crystal  space group  functional  result
Cu4TeSe5  I4/m, #87  r²SCAN  elastic constant C33 141.8 GPa; elastic constant C44 28.53 GPa; Poisson's ratio (Hill average) 0.316; longitudinal speed of sound in a polycrystal 4.385 km/s; transverse speed of sound in a polycrystal 2.276 km/s; elastic Debye temperature 286.2 K
HfGeAs  P4/nmm  GGA-PBEsol  elastic constant C33 247.8 GPa; elastic constant C44 56.27 GPa; Drude plasma energy (mean over directions) 5.277 eV; Drude plasma energy (in the basal plane) 6.141 eV; Drude plasma energy (along c) 2.847 eV; resistivity times mean free path, ρλ (mean over directions) 14.15 10⁻¹⁶ Ω m²
CsCaSbBr6  P312, #149  GGA-PBEsol  elastic constant C33 9.99 GPa; elastic constant C44 4.87 GPa; Poisson's ratio (Hill average) 0.346; longitudinal speed of sound in a polycrystal 2.138 km/s; transverse speed of sound in a polycrystal 1.037 km/s; elastic Debye temperature 100.4 K
LaCu2Al3  P6/mmm, #191  GGA-PBEsol  elastic constant C33 185.6 GPa; elastic constant C44 77.21 GPa; Poisson's ratio (Hill average) 0.238; longitudinal speed of sound in a polycrystal 5.747 km/s; transverse speed of sound in a polycrystal 3.371 km/s; elastic Debye temperature 430.1 K
SrBe2N2  I4/mcm, #140  r²SCAN  elastic constant C33 136.3 GPa; elastic constant C44 49.45 GPa; Poisson's ratio (Hill average) 0.225; longitudinal speed of sound in a polycrystal 7.573 km/s; transverse speed of sound in a polycrystal 4.513 km/s; elastic Debye temperature 651.8 K
TiNbAlC  P-6m2, #187  GGA-PBEsol  elastic constant C33 289.7 GPa; elastic constant C44 132.0 GPa; Poisson's ratio (Hill average) 0.212; longitudinal speed of sound in a polycrystal 7.843 km/s; transverse speed of sound in a polycrystal 4.742 km/s; elastic Debye temperature 648.9 K
ZrCuSn  P6_3mc, #186  GGA-PBEsol  elastic constant C33 165.4 GPa; elastic constant C44 80.64 GPa; Drude plasma energy (mean over directions) 2.756 eV; Drude plasma energy (in the basal plane) 1.761 eV; Drude plasma energy (along c) 4.074 eV; resistivity times mean free path, ρλ (mean over directions) 24.00 10⁻¹⁶ Ω m²
ZnInAsSe  R3m, #160  PBEsol+D3  elastic constant C33 111.3 GPa; elastic constant C44 22.72 GPa; Poisson's ratio (Hill average) 0.326; longitudinal speed of sound in a polycrystal 4.233 km/s; transverse speed of sound in a polycrystal 2.151 km/s; elastic Debye temperature 244.5 K
Cd2Zn4SeTe5  P3m1, #156  GGA-PBEsol  elastic constant C33 89.78 GPa; elastic constant C44 16.70 GPa; Poisson's ratio (Hill average) 0.320; longitudinal speed of sound in a polycrystal 3.577 km/s; transverse speed of sound in a polycrystal 1.840 km/s; elastic Debye temperature 199.8 K
SrCaPCl  P3m1  GGA-PBEsol  elastic constant C33 65.78 GPa; elastic constant C44 4.80 GPa; Poisson's ratio (Hill average) 0.359; longitudinal speed of sound in a polycrystal 4.449 km/s; transverse speed of sound in a polycrystal 2.084 km/s; elastic Debye temperature 224.1 K
WPtS3Se  P3m1, #156  rVV10  elastic constant C33 43.20 GPa; elastic constant C44 18.16 GPa; Poisson's ratio (Hill average) 0.247
NaReCl6  R-3, #148  GGA-PBEsol  elastic constant C33 29.26 GPa; elastic constant C44 4.32 GPa; largest spin moment on one atom 1.254 μB; Poisson's ratio (Hill average) 0.304; longitudinal speed of sound in a polycrystal 1.776 km/s; transverse speed of sound in a polycrystal 0.943 km/s
Y2CoNiB2N2  P-4m2, #115  GGA-PBEsol  elastic constant C33 380.7 GPa; elastic constant C44 114.4 GPa; Poisson's ratio (Hill average) 0.263; longitudinal speed of sound in a polycrystal 7.420 km/s; transverse speed of sound in a polycrystal 4.208 km/s; elastic Debye temperature 625.6 K
MgSc3Pd2  P4/mmm, #123  HISS  elastic constant C33 103.8 GPa; elastic constant C44 50.62 GPa; Poisson's ratio (Hill average) 0.263; longitudinal speed of sound in a polycrystal 5.225 km/s; transverse speed of sound in a polycrystal 2.963 km/s; elastic Debye temperature 363.4 K
MgB2Se4  I4/m, #87  GGA-PBEsol  elastic constant C33 142.6 GPa; elastic constant C44 13.89 GPa; highest zone-centre vibration of the computed cell 706.2 cm⁻¹; Poisson's ratio (Hill average) 0.237; longitudinal speed of sound in a polycrystal 3.849 km/s; transverse speed of sound in a polycrystal 2.260 km/s
Ta4NbW5  P4/mmm  GGA-PBEsol  elastic constant C33 386.6 GPa; elastic constant C44 73.84 GPa; Poisson's ratio (Hill average) 0.360; longitudinal speed of sound in a polycrystal 4.596 km/s; transverse speed of sound in a polycrystal 2.151 km/s; elastic Debye temperature 283.3 K